Boltzmann equation in r2SCAN predicts that BaO4Sr3 (space group #221) has an off-diagonal share of κ_lat at room temperature with the r2SCAN meta-GGA of 7.60 %, a ratio of maximum to minimum directional lattice thermal conductivity at room temperature from the Boltzmann transport equation with the r2SCAN functional of 1.00, a 300 K lattice thermal conductivity (LTC) in the lowest-κ direction from r2SCAN Boltzmann transport calculations of 4.01 W m-1 K-1, a mean phonon Γ/ω (r2SCAN, 300 K) of 5.7 % and a κl,avg (300 K, phonon BTE, r2SCAN) of 4.01 W m-1 K-1.
Boltzmann equation in r2SCAN predicts that BaCaSi (space group #62) has an off-diagonal share of κ_lat at room temperature with the r2SCAN meta-GGA of 5.46 %, a ratio of maximum to minimum directional lattice thermal conductivity at room temperature from the Boltzmann transport equation with the r2SCAN functional of 1.25, a 300 K lattice thermal conductivity (LTC) in the lowest-κ direction from r2SCAN Boltzmann transport calculations of 1.82 W m-1 K-1, a mean phonon Γ/ω (r2SCAN, 300 K) of 2.0 % and a κl,avg (300 K, phonon BTE, r2SCAN) of 2.02 W m-1 K-1.
Boltzmann equation in r2SCAN predicts that kesterite Ag2ZnGeS4 (space group I-4) has an off-diagonal share of κ_lat at room temperature with the r2SCAN meta-GGA of 17.04 %, a ratio of maximum to minimum directional lattice thermal conductivity at room temperature from the Boltzmann transport equation with the r2SCAN functional of 1.21, a 300 K lattice thermal conductivity (LTC) in the lowest-κ direction from r2SCAN Boltzmann transport calculations of 0.63 W m-1 K-1, a mean phonon Γ/ω (r2SCAN, 300 K) of 4.2 % and a κl,avg (300 K, phonon BTE, r2SCAN) of 0.72 W m-1 K-1.
Boltzmann equation in r2SCAN predicts that Ga10MgO16 (space group #160) has an off-diagonal share of κ_lat at room temperature with the r2SCAN meta-GGA of 7.67 %, a ratio of maximum to minimum directional lattice thermal conductivity at room temperature from the Boltzmann transport equation with the r2SCAN functional of 1.08, a 300 K lattice thermal conductivity (LTC) in the lowest-κ direction from r2SCAN Boltzmann transport calculations of 12.63 W m-1 K-1, a mean phonon Γ/ω (r2SCAN, 300 K) of 1.7 % and a κl,avg (300 K, phonon BTE, r2SCAN) of 12.96 W m-1 K-1.
Boltzmann equation in r2SCAN predicts that Ba3C3CoN3 (space group #176) has an off-diagonal share of κ_lat at room temperature with the r2SCAN meta-GGA of 5.77 %, a ratio of maximum to minimum directional lattice thermal conductivity at room temperature from the Boltzmann transport equation with the r2SCAN functional of 2.01, a 300 K lattice thermal conductivity (LTC) in the lowest-κ direction from r2SCAN Boltzmann transport calculations of 2.08 W m-1 K-1, a mean phonon Γ/ω (r2SCAN, 300 K) of 3.0 % and a κl,avg (300 K, phonon BTE, r2SCAN) of 2.78 W m-1 K-1.
Boltzmann equation in r2SCAN predicts that ScGa3N4 (space group Cm) has an off-diagonal share of κ_lat at room temperature with the r2SCAN meta-GGA of 0.18 %, a ratio of maximum to minimum directional lattice thermal conductivity at room temperature from the Boltzmann transport equation with the r2SCAN functional of 1.49, a 300 K lattice thermal conductivity (LTC) in the lowest-κ direction from r2SCAN Boltzmann transport calculations of 54.17 W m-1 K-1, a mean phonon Γ/ω (r2SCAN, 300 K) of 0.4 % and a κl,avg (300 K, phonon BTE, r2SCAN) of 65.87 W m-1 K-1.
Boltzmann equation in r2SCAN predicts that Ag2FeSnSe4 (space group I-42m) has an off-diagonal share of κ_lat at room temperature with the r2SCAN meta-GGA of 11.09 % and a mean phonon Γ/ω (r2SCAN, 300 K) of 6.1 %.
Boltzmann equation in r2SCAN gives calcium orthogermanate (space group #74) an off-diagonal share of κ_lat at room temperature with the r2SCAN meta-GGA of 8.35 %, a ratio of maximum to minimum directional lattice thermal conductivity at room temperature from the Boltzmann transport equation with the r2SCAN functional of 1.36, a 300 K lattice thermal conductivity (LTC) in the lowest-κ direction from r2SCAN Boltzmann transport calculations of 6.70 W m-1 K-1, a mean phonon Γ/ω (r2SCAN, 300 K) of 1.5 % and a κl,avg (300 K, phonon BTE, r2SCAN) of 7.53 W m-1 K-1. Experimentally, Ca2GeO4 (cunyite, Pnma) has a thermal conductivity of 0.03 W/(cm K) (298 K, Cr4+-doped laser crystal).
Boltzmann equation in r2SCAN gives yttrium indium oxide (space group #185) an off-diagonal share of κ_lat at room temperature with the r2SCAN meta-GGA of 4.37 %, a ratio of maximum to minimum directional lattice thermal conductivity at room temperature from the Boltzmann transport equation with the r2SCAN functional of 1.10, a 300 K lattice thermal conductivity (LTC) in the lowest-κ direction from r2SCAN Boltzmann transport calculations of 12.12 W m-1 K-1, a mean phonon Γ/ω (r2SCAN, 300 K) of 1.8 % and a κl,avg (300 K, phonon BTE, r2SCAN) of 12.52 W m-1 K-1.
Boltzmann equation in r2SCAN+rVV10 gives Pd2Te3Tl (space group #164) an off-diagonal share of κ_lat at room temperature with the r2SCAN meta-GGA of 5.60 % and a mean phonon Γ/ω (r2SCAN, 300 K) of 1.7 %.
Boltzmann equation in r2SCAN predicts that LiMgAlH6 (space group P321) has an off-diagonal share of κ_lat at room temperature with the r2SCAN meta-GGA of 3.38 %, a ratio of maximum to minimum directional lattice thermal conductivity at room temperature from the Boltzmann transport equation with the r2SCAN functional of 1.18, a 300 K lattice thermal conductivity (LTC) in the lowest-κ direction from r2SCAN Boltzmann transport calculations of 10.07 W m-1 K-1, a mean phonon Γ/ω (r2SCAN, 300 K) of 1.4 % and a κl,avg (300 K, phonon BTE, r2SCAN) of 10.67 W m-1 K-1.
Boltzmann equation in r2SCAN predicts that CaEuNbO6Tb (space group #2) has an off-diagonal share of κ_lat at room temperature with the r2SCAN meta-GGA of 23.98 % and a mean phonon Γ/ω (r2SCAN, 300 K) of 3.7 %.